compound	case	theory	remark	log10 of the equilibrium fractional coverage by the intact molecule, ignoring reactions (250 °C)
α-cristobalite SiO2(101) surface with a single-silanol density of 4.9 nm⁻²	(dimethylamino)trimethylsilane adsorbed, cell footprint 1.63 nm², gas pressure set to 10 Pa	transition-state theory on rev-vdW-DF2//r²SCAN+rVV10	not checked against measurements	-5.3
bare tungsten(110)	tetrakis(dimethylamido)hafnium adsorbed on a full inhibitor layer of pyrrole (bound by pyrrole → C4H4N* + ½ H2; 4.7 per nm²), cell footprint 1.48 nm², gas pressure set to 10 Pa	transition-state theory on rev-vdW-DF2//r²SCAN+rVV10	not checked against measurements; with estimated vibrations	-7.4